First-principles data

nickel at the Σ5 (210)[001] symmetric tilt grain boundary in fcc rhodium (area per solute atom of 0.81 nm²) was studied in r2SCAN (remark: not checked against measurements; the host has moments that may be an artifact), where its ΔE_seg,FS from substitutional bulk Rh, solute in as-cleaved position, negative if bound equals -0.08 eV.